DFT results

ZrSnS$_{4}$ (P2/m), two-dimensional crystal, 2-layer-thick film
functional: r2SCAN+D3(BJ)
mean distance to the nearest neighbour: 2.554 Å
height between the outermost atoms: 8.847 Å
mean spacing of the layers: 5.929 Å

NiIr$_{3}$ (Pm$\bar{3}$m)
functional: DFT-LDA
net moment: 0.29 μB per atom

MgCdSSe (P3m1), Li substituting for Cd, 1 in 9
functional: DFT (PBEsol)
substitution energy: 0.44 eV

MgAuGa (P31m), silver-on-gold substitution (AgAu) (next to 6 Ga and 3 Mg), 1/9 substitution
functional: DFT (PBEsol)
lattice constant a: 7.415 Å
lattice constant c: 3.308 Å
mean distance from the doped site to its 9 nearest neighbours: 2.737 Å
change in volume per atom: -0.402 %

Li$_{2}$GeO$_{3}$ (Cmc2$_{1}$), chlorine-on-oxygen substitution (ClO) (4-fold site), 1/18 substitution
functional: r2SCAN meta-GGA
lattice constant a: 9.802 Å
lattice constant b: 5.515 Å
lattice constant c: 4.945 Å
mean distance from the doped site to its 4 nearest neighbours: 2.315 Å
change in volume per atom: 5.480 %

BiSb (11$\bar{2}$0) surface (R3m), 6.7 Å thick film
functional: DFT (PBEsol)
computed smallest direct gap: 0.340 eV

Mo$_{2}$N (10$\bar{1}$1) surface (R$\bar{3}$m), 4.9 Å thick film
functional: DFT (PBE)
remark: doubtful: it includes the strain energy of another functional's geometry
surface energy: 2.09 J/m²

In$_{3}$GaAs$_{2}$Sb$_{2}$ (Pmm2)
functional: PBE+D3(BJ)
volume: 30.7 Å³ per atom

ReSTe (001) surface (F$\bar{4}$3m), 5.1 Å thick film
functional: DFT-LDA
work function: 4.87 eV

SnGe3 (P63mc), Al substituting for Sn, 12.5% Al
functional: DFT (PBE)
density of states within about 0.4 eV of the Fermi level: 0.123 states/eV per atom

Si$_{3}$C (R$\bar{3}$m), neutral vacant silicon site (VSi) (next to 3 C), 32 atoms per supercell
functional: TPSS
density of states within about 0.4 eV of the Fermi level: 0.206 states/eV per atom

Co$_{2}$Al$_{3}$ (100) surface (C2/m), 7.4 Å thick film
functional: DFT (PBEsol)
remark: doubtful: the cells may differ in a second way, such as a distortion that only some of them made, so their differences needn't come from the stated change
work function: 3.84 eV

NiSi, thin film exposing the (001) face, ≈8-Å-thick layer
functional: DFT (PBE)
work function: 4.48 eV

PtGe2 (Pnnm), (010) surface, 15.5 Å film
functional: DFT (PBEsol)
mean distance to the nearest neighbour: 2.482 Å
distance between the film's outermost nuclei: 13.81 Å
shortest distance between two atoms: 2.446 Å

ordered PbTe$_{0.5}$S$_{0.5}$ (11$\bar{2}$0) surface (R$\bar{3}$m), 4.4 Å thick film
functional: HSEsol
electron affinity: 3.16 eV

Pb$_{2}$HfTiO$_{6}$ (P4mm), neutral vacant titanium site (VTi), 40 atoms per supercell
functional: DFT (PBEsol)
remark: doubtful
largest spin moment on one atom: 0.529 μB